DFT results

1. CuInSn (space group P4/nmm): r2SCAN meta-GGA (remark: doubtful) energy relative to the F-43m structure 8.34 meV/atom
2. AuHfIn (space group No. 129): optB86b-vdW (remark: doubtful: it includes the strain energy of another functional's geometry) energy relative to the F-43m structure 49.81 meV/atom
3. TiAuAl (space group Immm): EAM (force field) energy relative to the F-43m structure -340.8 meV/atom
4. PtSiTi (space group No. 189): TPSS energy relative to the F-43m structure -114.9 meV/atom
5. HfAuAl (space group P-6m2): SCAN (remark: doubtful: it includes the strain energy of another functional's geometry) energy relative to the F-43m structure 61.39 meV/atom
6. CuGaAl (space group I4mm): MACE-MPA-0 (machine-learned potential) energy relative to the F-43m structure 93.70 meV/atom
7. AuGaZr (space group No. 194): WC (remark: doubtful: it includes the strain energy of another functional's geometry) energy relative to the F-43m structure -36.69 meV/atom